Calculated properties

Q: What does HSE give for PtS in P42/m, No. 84 ([100]–[001] shear strain: +1.5%)?
A: The theoretical smallest direct gap is 1.369 eV, the energy relative to the unstrained cell is 0.603 meV/atom and the shear stress is 0.755 GPa.
Experimentally, PtS (tetragonal, B17, P42/mmc) has a band gap of 0.64 eV (polycrystal, thermal gap, p-type).

Task: estimate the TASK result for ordered PbMg0.5Zn0.5S2 in Pm, No. 6 (lattice parameters set to Pb2MgZnSe4 values) (remark: doubtful: a control may not isolate what it is meant to, or may not be quite as described).
Answer: theoretical smallest direct gap 3.327 eV

Task: estimate the mTASK result for ZnAt2 in I-42d, No. 122.
Answer: theoretical smallest direct gap 3.665 eV

Task: estimate the QSGW result for GaBN2 in P-6m2 (at 4 GPa).
Answer: theoretical smallest direct gap 4.018 eV

Q: What does mBEEF give for C12H8N2O4 in P-1?
A: The theoretical smallest direct gap is 2.786 eV.

Task: estimate the GGA-PBEsol result for WMg4Te3O16 in C2, No. 5 (under biaxial strain of -2% in the (001) plane).
Answer: theoretical smallest direct gap 2.240 eV

Task: estimate the r²SCAN result for La2Ge2Te7 in C2/m (remark: doubtful: the gap is so narrow that the bands may be crossed or inverted).
Answer: theoretical smallest direct gap 0.534 eV

Task: estimate the r2SCAN+D4 result for Cd6MgS7 in R3m, No. 160.
Answer: theoretical smallest direct gap 1.743 eV

Q: What does evGW@r2SCAN give for C14H16Cl2N2O6 in P-1, No. 2 (P = 1 GPa)?
A: The theoretical smallest direct gap is 4.639 eV.

Q: What does mTASK give for Sr2GeTe4 in P21/m, No. 11?
A: The theoretical smallest direct gap is 1.390 eV.

Task: estimate the MN12-SX result for C6F8O4 in P-1, No. 2.
Answer: theoretical smallest direct gap 4.607 eV

Task: estimate the DFT-LDA result for RbTl2AsF6 in Fm-3m, No. 225 (lattice parameters set to Cs2RbAsF6 values).
Answer: theoretical smallest direct gap 2.637 eV

Q: What does HSE give for Al4CN2O in I-42m, No. 121?
A: The theoretical smallest direct gap is 3.612 eV, the shear modulus (Hill average) is 109.3 GPa, the Young's modulus (Hill average) is 275.0 GPa, the elastic constant C11 is 257.7 GPa, the elastic constant C12 is 159.8 GPa and the elastic constant C13 is 144.2 GPa.

Q: What does B3LYP give for R-Nb2O5?
A: The theoretical smallest direct gap is 4.794 eV.
Measurements on Nb2O5 (orthorhombic, Pbam) find a band gap of 3.5 eV.

Q: What does HSE12 give for LaAg5Se4 in C2/m (+1.6% biaxial strain in the (100) plane)?
A: The theoretical smallest direct gap is 0.962 eV.

Task: estimate the optB88-vdW result for SbGa3S4Te2 in Cm, No. 8.
Answer: theoretical smallest direct gap 0.974 eV